With r²SCAN+rVV10, we obtain for the etch step *OH + *OH → *O + H2O(g) (H2O forming from OH and a neighbouring OH; once the site has reacted with 2 HBr) on SrTiO3(001) (tetragonal phase, TiO2 termination, no adsorbates) (1.21 nm² cell) (remark: not checked against measurements; the initial surface may have a lower form) a reaction energy (to the separated products) of 2.13 eV and a reaction energy (to the adsorbed products, before desorption) of 0.78 eV.
With RPBE//r²SCAN+rVV10, we obtain for the etch step F2(g) → F (on its neighbour Si and a further Si) + F (on the site's own Si), with the surface's Si-Si parted (the first reaction of F2 near the Si-Si back bond of (*Si)3SiH) on Si(111) with one H on each top Si atom (1.15 nm² cell) (remark: not checked against measurements) a reaction energy (from the separated reactants to the product) of -4.29 eV.
With r²SCAN+rVV10//rev-vdW-DF2, we obtain for the reaction (Cp)* + O* → cyclo[CCHCHCHCH]* + OH* on Ir(111) (remark: not checked against measurements) a reaction energy (each species adsorbed separately) of 0.85 eV.
Calculations on the ligand transfer F* + AlCl(CH3)2 → Cl* + AlF(CH3)2, which hands Cl to a top Al atom (originally bonded to 3 O and 3 F; already with 2 Cl in place of as many F) on fluorinated α-Al2O3(0001) with 15.3×10¹⁴ F/cm² (1.37 nm² cell) with ωB97M-V//r²SCAN+rVV10 (remark: not checked against measurements; a surface atom is also pulled from its site; the product has a lower form) yield a reaction energy (from the separated reactants to the separated products) of 1.77 eV and a desorption energy of the gaseous product of 1.62 eV.